{"compound": "trigonal Hf3TeSe5", "space_group": "P31m", "method": "r2SCAN+D4", "minimum optical vibrational frequency [cm^-1]": 56, "maximum zone-center phonon frequency with LO-TO splitting [cm^-1]": 223, "total bandwidth of hyperbolic dispersion [cm^-1]": 102, "ω_min of the polar optical modes [cm^-1]": 96}
{"compound": "monoclinic Ba2InUS6", "space_group": "P21/c", "method": "r2SCAN", "minimum optical vibrational frequency [cm^-1]": 50}
{"compound": "TlBiTe2", "space_group": "R-3m", "method": "r2SCAN+rVV10", "minimum optical vibrational frequency [cm^-1]": 46, "maximum zone-center phonon frequency with LO-TO splitting [cm^-1]": 130}
{"compound": "monoclinic WO2(SeO3)", "space_group": "P21/c", "method": "r2SCAN+D4", "minimum optical vibrational frequency [cm^-1]": 41, "maximum zone-center phonon frequency with LO-TO splitting [cm^-1]": 1049, "total bandwidth of hyperbolic dispersion [cm^-1]": 617, "ω_min of the polar optical modes [cm^-1]": 76}
{"compound": "Cu(BF4)F", "space_group": "P4/n", "method": "r2SCAN+U+rVV10", "minimum optical vibrational frequency [cm^-1]": 68}
{"compound": "rhombohedral MgSn6Ge7Te14", "space_group": "R3", "method": "r2SCAN+rVV10", "minimum optical vibrational frequency [cm^-1]": 32, "maximum zone-center phonon frequency with LO-TO splitting [cm^-1]": 182}
{"compound": "Mn6Sb2S9", "space_group": "P-31m", "method": "r2SCAN+rVV10", "minimum optical vibrational frequency [cm^-1]": 48}
{"compound": "γ-WO3", "method": "r2SCAN", "minimum optical vibrational frequency [cm^-1]": 36, "spectral width with ε′ < 0 between 770 and 1250 cm⁻¹ [cm^-1]": 153}
{"compound": "triclinic Bi17W3O33", "space_group": "P1", "method": "r2SCAN+U", "minimum optical vibrational frequency [cm^-1]": 28}